Simulation summary

According to optB88-vdW//rev-vdW-DF2, the reaction Ru(cyclo[CH2CHCHCHCHCH])(cymene)* → Ru(cymene)* + cyclo[CH2CHCHCHCHCH]* on Ru(0001) (cymene: p-cymene) (remark: this method puts whole depositions too far uphill) has a ΔE$_{rxn}$ (species adsorbed separately) of -0.94 eV.